## a-SiO2 (4.1 OH/nm²), reaction O-H* + O-SnMe3* → (O)2SnMe2* + CH4 (later ligand exchange; following O-H* + SnMe4 → O-SnMe3* + CH4; the grafted Sn is bonded to one O of the surface), simulation cell of area 1.45 nm²
HSE06-D3(BJ)//r2SCAN+rVV10 results
remark: may be largely strain; one patch of a glass that a learned potential made
calculated post-reaction bandgap of the thin slab with surface states included and any volatile product desorbed: 6.69 eV
vacuum-aligned highest occupied eigenvalue of the slab in the final state without any gas-phase product: -8.05 eV
lowest unoccupied eigenvalue of the final-state slab (E_vac = 0, any gas-phase product removed): -1.36 eV